Simulation summary

[r2SCAN+rVV10] orthorhombic ZrV₂C in Cmmm, no. 65, (041) slab: surface energy = 2.6 J/m2